Calculated properties

rVV10 predicts that TiSnS2Se2 (Pm) (at 6 GPa) (remark: without LO-TO splitting) has a top zone-centre optical mode of 326 1/cm.